Computed values

crystal  symmetry  system  functional  result
Ti-Ag-Al compound TiAgAl₂  P4/mmm, No. 123  -  DFT-PBEsol  energy of formation -0.3 eV/atom
Ti-Nb compound TiNb₂  P3̄m1, No. 164  in the unit cell of TiW₂  DFT-PBEsol  density of states within about 0.2 eV of the Fermi level 1.304 states/eV per atom; mean Fermi velocity 2.939 10⁵ m/s; shear modulus (Hill average) 45.24 GPa; Young's modulus (Hill average) 127.0 GPa; elastic constant C11 273.9 GPa; elastic constant C12 203.1 GPa
TaWAl6  Cmmm  -  PET-OMat-S (machine-learned potential)  volume 16 Å³/atom
stishovite (silica)  P4₂/mnm, No. 136  uniaxial strain ∥ [110]: +2%, transverse dimensions constant  non-SCC DFTB (tight binding)  energy relative to the unstrained cell 6.217 meV/atom; uniaxial stress, positive in tension 12.88 GPa